When tetragonal CoNi3Cu4 in P4mm is calculated with MACE-MPA-0 (machine-learned potential), the volume is 11 A^3/atom.

When orthorhombic Ga3AlN3P in Ima2 is calculated with PBEsol, the volume is 13 A^3/atom.